Calculated properties

crystal & symmetry & case & method & remark & result \\
\hline
PmAg3Te3 & R-3 & - & py-sc-fermi, on r2SCAN's energies with HSE06's band edges & perhaps far too low & common logarithm of the number of conduction electrons per cubic centimetre at room temperature 0.00 \\
Li2ZnGeO4 & Pc & - & py-sc-fermi, on r2SCAN's energies with HSE06's band edges & or less, for the dopant alone & common logarithm of the number of conduction electrons per cubic centimetre at room temperature 0.00 \\
Sr3W2O9 & C2/c & - & py-sc-fermi, on r2SCAN's energies with HSE06's band edges & - & common logarithm of the number of conduction electrons per cubic centimetre at room temperature 10.9; depth of EF below the CBM at room temperature 0.52 eV \\
MgSn2O5 & Cmcm & put: donor, on: cation, density: saturated, kelvin: 300, level: hse06 & py-sc-fermi, on HSE06's dopant levels and band edges & - & common logarithm of the number of conduction electrons per cubic centimetre at room temperature 17.8; log10 of the dissolved donor concentration in cm⁻³ 19.0; depth of EF below the CBM at room temperature 0.05 eV \\
ZnBe3Te4 & I-42m & put: donor, on: cation, density: saturated, kelvin: 300, level: hse06-edges & py-sc-fermi, on r2SCAN's energies with HSE06's band edges & - & common logarithm of the number of conduction electrons per cubic centimetre at room temperature 7.8; log10 of the dissolved donor concentration in cm⁻³ 18.4; depth of EF below the CBM at room temperature 0.67 eV \\
LiNbO3-type zinc metastannate & - & - & py-sc-fermi, on r2SCAN's energies with HSE06's band edges & - & common logarithm of the number of conduction electrons per cubic centimetre at room temperature 19.6; log10 of the dissolved donor concentration in cm⁻³ 20.3 \\
TiGe4O10 & P-1 & - & py-sc-fermi, on r2SCAN's energies with HSE06's band edges & - & common logarithm of the number of conduction electrons per cubic centimetre at room temperature 13.5; depth of EF below the CBM at room temperature 0.39 eV; log10 of the dissolved donor concentration in cm⁻³ 18.8 \\
MgZnSnO4 & Imma & - & py-sc-fermi, on r2SCAN's energies with HSE06's band edges & - & common logarithm of the number of conduction electrons per cubic centimetre at room temperature 16.0; depth of EF below the CBM at room temperature 0.16 eV \\